Computed values

Q: What does r2SCAN+rVV10 give for a free-standing HfO<sub>2</sub> slab (parent phase: tetragonal P42/nmc, orientation: (101), cation layers: 6) (bare surfaces, dopants in the second cation plane, 1 Al_Hf and 1 F_O per 45 Å² cell, indexing cell 3.6 × 3.6 × 5.2 Å) (remark: not checked against measurements; the doped film is only metastable)?
A: The average bond-vector change from doping in cation layer 1, counting from the doped side is 0.44 Å, the average bond-vector change from doping in cation layer 2, counting from the doped side is 0.50 Å, the average bond-vector change from doping in cation layer 3, counting from the doped side is 0.30 Å, the average bond-vector change from doping in cation layer 4, counting from the doped side is 0.14 Å, the average bond-vector change from doping in cation layer 5, counting from the doped side is 0.05 Å and the average bond-vector change from doping in cation layer 6, counting from the doped side is 0.03 Å.